Calculated properties

4H-silicon carbide (P6<sub>3</sub>mc, #186), interstitial fluorine (F<sub>i</sub>), 4H, q = +1
functional: DFT (r2SCAN)
remark: rough, as an atom is too loosely held to be harmonic
stretching force constant between F and C (the nearest C): 10.0 eV/Å²
stretching force constant between F and Si (the nearest Si): 11.6 eV/Å²
stretching force constant between F and C (the 2nd nearest C): 6.6 eV/Å²
stretching force constant between F and Si (the 2nd to 3rd nearest Si): 3.2 eV/Å²